a-InGaZnO4 terminated by OH at an areal density of 6.9 nm⁻², band of the symmetric C-H stretch of CH3 bonded to C (3 modes per cell) at the reacting site before the step O-SiH2(NHtBu)* + H2O → O-SiH2(OH)* + tBuNH2 (earlier: SiH2(NHtBu)2 binds at O-H and loses NHtBu as tBuNH2), cell covering 1.2 square nanometres by r²SCAN+rVV10 (remark: not checked against measurements; one small patch, and a learned potential made the glass) => surface-normal component of the infrared intensity per cell 11 km/mol